Calculations on NaPdCl4 (P2_1/c) with r2SCAN+rVV10 shifted to the HSE06 gap yield a coefficient of direct absorption for 589 nm light of 14 per μm.